Simulation summary

We ran DFT-r2SCAN on monoclinic NpNaF$_{5}$ (C2/c) and found that its local magnetic moment on Np is 2.53 μ_B.
We ran r2SCAN+rVV10 on orthorhombic MgRb$_{2}$Se$_{2}$ (Ibam) and found that its V$_{zz}$(Rb) is -2.89 ×10²¹ V/m², its η$_{Q}$(Rb) is 0.34, its magnitude of e²qQ/h at the Rb site is 9.33 MHz, its highest Rb NQR frequency is 4.75 MHz, its V$_{zz}$(Mg) is -0.60 ×10²¹ V/m² and its η$_{Q}$(Mg) is 0.05.